Computed values

Task: estimate the r²SCAN result for Fe1 Hf1 Mn1 Si2 (I-4m2) (remark: doubtful).
Answer: Hill-averaged shear modulus GH 76.27 GPa, VRH Young's modulus 195.7 GPa, C11 196.8 GPa, C12 148.1 GPa, C13 95.79 GPa and C33 279.4 GPa

Task: estimate the GGA-PBEsol result for Mg3Cd3Se4Te2 (P3m1).
Answer: theoretical minimum direct band gap 0.526 eV

Q: What does rev-vdW-DF2 give for ordered SnW0.5Mo0.5S4 (P3m1) (uniaxial strain ε = -1.5% along [1-100])?
A: The unit cell dimension a is 3.349 Å, the shortest bond length from Mo to its first coordination sphere is 2.448 Å and the maximum first-shell bond length around molybdenum is 2.467 Å.

Task: estimate the r²SCAN result for Sb4 Zr5 (P63/mcm).
Answer: unit cell dimension a 8.816 Å, lattice parameter c 5.958 Å, theoretical density 7.811 g/cm3, average distance from each atom to its closest neighbor 2.913 Å, shortest bond length from Zr to its first coordination sphere 2.885 Å and maximum first-shell bond length around zirconium 3.132 Å